Computed values

* calcium molybdate (112) (I41/a) on an yttrium oxyfluoride (0001) (R-3m) substrate: r2SCAN+rVV10 with HSE06 band edges valence offset (film less substrate) -0.440 eV, conduction offset (film less substrate) -2.28 eV
* MgAl2C2(0001) (P-3m1) on a zinc gallate (111) (Fd-3m) substrate: r2SCAN+rVV10 with HSE06 band edges valence offset (film less substrate) 3.00 eV, conduction offset (film less substrate) 1.10 eV
* Fm-3m PbSe(100) on I4/mmm CaO2(001): r2SCAN+rVV10 with HSE06 band edges valence offset (film less substrate) 2.16 eV, conduction offset (film less substrate) -2.64 eV
* nickel titanate (0001) (R-3) on a BaMg2Bi2(0001) (P-3m1) substrate: r2SCAN+rVV10 with HSE06 band edges valence offset (film less substrate) -3.20 eV, conduction offset (film less substrate) 0.392 eV
* boron nitride (0001) (P63/mmc) on a disilicon dinitride oxide (010) (Cmc21) substrate: r2SCAN+rVV10 with HSE06 band edges valence offset (film less substrate) 0.803 eV, conduction offset (film less substrate) -0.331 eV
* lithium oxide (111) (Fm-3m) on a CuRhO2(10-11) (R-3m) substrate: r2SCAN+rVV10 with HSE06 band edges valence offset (film less substrate) -0.740 eV, conduction offset (film less substrate) 3.64 eV
* I-42d CdSnP2(110) on F-43m CdTe(110): r2SCAN+rVV10 with HSE06 band edges valence offset (film less substrate) 0.517 eV, conduction offset (film less substrate) 0.425 eV
* InGaSb2(100) (P-4m2) [zincblende (110)] on a molybdenum trioxide (100) (Pnma) substrate: r2SCAN+rVV10 with HSE06 band edges valence offset (film less substrate) 2.53 eV, conduction offset (film less substrate) -0.558 eV